DFT results

SevenNet-0 (machine-learned potential) gives Sr2Ca4SnGeO2 (space group Cmmm, #65) a speed of sound (shear waves, polycrystal) of 2.691 km/s and a ΘD (elastic) of 309.9 K.